Simulation summary

With DFT (PBEsol), we obtain for LiRuCuSi [P4/nmm] a magnetic moment of 0.0 μB/atom. Calculations on Mg2P2Pb [P63/mmc] with r2SCAN meta-GGA yield a density of 4.61 g/cm³, an energy above competing phases of 80 meV/atom and a cohesive energy of 3.10 eV/atom. Calculations on hafnium disulfide [Pnma] with r2SCAN+rVV10 yield a theoretical least direct gap of 0.85 eV. Calculations on AsBr3Ca3 [Pm-3m] with HSE06+D3 yield a volume of 28 Å³/atom.